DFT results

We ran r2SCAN+rVV10 on Ce(NH2)N(20-1) [P21, #4] and found that its surface energy is 0.6 J m⁻².
When cubic inverse perovskite Ca3SiO(110) is calculated with r2SCAN+rVV10, the surface energy is 1.0 J m⁻².
We ran r2SCAN+rVV10 on Zr3SnB(100) [Pm-3m, #221] and found that its surface energy is 1.8 J m⁻².
We ran r2SCAN+rVV10 on K2PdO2(310) [Immm, #71] and found that its surface energy is 0.8 J m⁻².
When TaMnFeSi(210) [F-43m, #216] (no spin) is calculated with r2SCAN, the surface energy is 3.4 J m⁻².
We ran r2SCAN on the (10-10) facet of BP (boron monophosphide) [P3m1, #156] (remark: may be polar) and found that its surface energy is 2.3 J m⁻².
When the (11-20) surface of LaAlSi [P-6m2] is calculated with r2SCAN, the surface energy is 1.1 J m⁻².
We ran r2SCAN+rVV10 on LiTh4Sb2Te3(0001) [P63/mmc, #194] and found that its surface energy is 0.3 J m⁻².
When the (100) surface of demicheleite-(Cl) (BiSCl) [Pnma] is calculated with r2SCAN+rVV10, the surface energy is 0.3 J m⁻².
When the (100) surface of ThP [Fm-3m] is calculated with r2SCAN, the surface energy is 0.9 J m⁻².
When the (001) surface of CsOs2P2 [I4/mmm] (another cut) is calculated with r2SCAN+rVV10, the surface energy is 0.8 J m⁻².
We ran r2SCAN+rVV10 on Ba2MgB6O12(01-12) [R-3, #148] and found that its surface energy is 0.8 J m⁻².
We ran r2SCAN on LaThN2(001) [I41/amd, #141] and found that its surface energy is 1.0 J m⁻².
When half-Heusler LuPtBi(111) is calculated with r2SCAN+rVV10, the surface energy is 1.5 J m⁻².
We ran r2SCAN+rVV10 on RbLi2Sb(111) [Fm-3m, #225] and found that its surface energy is 0.3 J m⁻².
We ran PBE on CsRh2TlPb5(001) [Cmmm, #65] and found that its surface energy is 0.2 J m⁻².
We ran r2SCAN+rVV10 on ordered Ga0.375Al0.625(110) [Im-3m, #229] and found that its surface energy is 0.9 J m⁻².
We ran r2SCAN on RhBe(310) [Pm-3m, #221] and found that its surface energy is 2.5 J m⁻².
When CaNiGe3(112) [I4mm, #107] (no spin) is calculated with r2SCAN+rVV10, the surface energy is 1.1 J m⁻².
We ran r2SCAN on Y2RhPt(110) [Fm-3m, #225] and found that its surface energy is 1.2 J m⁻².
We ran PBE on L12 La3In(110) [Pm-3m, #221] and found that its surface energy is 0.9 J m⁻².
We ran r2SCAN on the (100) surface of TaON [I41md] and found that its surface energy is 1.0 J m⁻².
We ran r2SCAN+rVV10 on the (010) surface of Na3Ca2TaO6 [Fddd] and found that its surface energy is 0.9 J m⁻².
When orthorhombic perovskite potassium metaniobate(010) is calculated with r2SCAN+rVV10, the surface energy is 1.2 J m⁻².
We ran r2SCAN+rVV10 on the (211) facet of NiS2 (nickel disulphide) [C2/c, #15] (no spin) and found that its surface energy is 0.8 J m⁻².
We ran r2SCAN on the (10-12) surface of CsLi3Pt6 [P6/m] and found that its surface energy is 0.9 J m⁻².
We ran r2SCAN on Ca2Co4Al9Si5(0001) [P-3m1, #164] (no spin) and found that its surface energy is 1.1 J m⁻².
We ran r2SCAN+rVV10 on CsMgPt5P2(001) [P4/mmm, #123] and found that its surface energy is 0.5 J m⁻².
When LaThRu4(0001) [P-3m1, #164] (another cut) is calculated with PBE, the surface energy is 1.3 J m⁻².
When the (001) surface of K3Au5In [Imma] is calculated with r2SCAN+rVV10, the surface energy is 0.6 J m⁻².
When RbNi2Se2(001) [I4/mmm, #139] (another cut) is calculated with PBE, the surface energy is 0.5 J m⁻².
We ran PBE on the (100) surface of B2 YAu [Pm-3m] and found that its surface energy is 1.1 J m⁻².